Computed values

formula, space group, case, functional, remark, computed band gap [eV], measured
Ag1 Cu1 S4 Si1 Zn1, I-4, -, DFT-HSE06, -, 2.80, -
Zr-Co-Bi compound Zr15Co13Bi15, R3m, -, DFT-r2SCAN, -, 0.00, -
Hf1 O2 Se2 Zr1, P21, -, DFT-HSE06, -, 3.02, -
Cu1 Hg1 In1 S5 Zn2, P1, -, DFT-HSE06, -, 1.51, -
TiCl2 (titanium chloride), P63/mmc, -, DFT-HSE06, -, 1.36, -
K1 Na1 S4 Sb2, C2, -, DFT-HSE06, -, 1.93, -
ZrTiN2S, P63mc, -, DFT-HSE06, -, 0.86, -
Ru2SnTe, Pmn21, -, DFT-HSE06, -, 0.00, -
Cs2 Ge1 Mg1 S2 Te2, P-421m, -, HSEsol, -, 2.41, -
Hg1 In8 Pb1 Se20 Zn5, I-4, -, DFT-HSE06, -, 1.04, -
SrCa3N2F2, Pmmn, -, DFT-HSE06, -, 2.73, -
Zr3N4 (zirconium nitride), R-3m, -, DD-r2SCANH with spin-orbit coupling, -, 1.97, "Zr3N4 (cubic Th3P4 type, I-43d): band gap 1.6 eV (direct; spectroscopy combined with theory, soft X-ray spectroscopy)"
Ag1 Ge1 Na3 Nb2 O12 Te1, C2, -, DFT-r2SCAN, -, 2.64, -
CaMgSe2, R-3m, -, DD-RSH-CAM with spin-orbit coupling, -, 3.77, -
As4 Be2 Si1 Sn1, Pc, -, DFT-HSE06, -, 1.04, -
LaTh2ON3, R-3m, -, DFT-HSE06, -, 2.27, -
La1 N1 O4, P-62c, -, DFT-HSE06, -, 3.24, -
Al8 Cl8 O7, Cmm2, -, DFT-HSE06, -, 4.81, -
Be9C3N2, Pnnm, -, DFT-HSE06, -, 2.39, -
CsCdAs (cesium cadmium arsenide), P4/nmm, -, DD-RSH-CAM with spin-orbit coupling, -, 0.92, -
N1 O3 Ti3, Pm-3m, -, r2SCAN+rVV10, -, 0.00, -
La2TbAu2As4, C2/m, no spin, DFT-r2SCAN, 4f levels left out, 0.00, -
Ni4Al3Si, R-3m, -, DFT-r2SCAN, -, 0.00, -
Cu16 Ga1 Sc8 Te32 Y7, P1, -, HSEsol, -, 0.81, -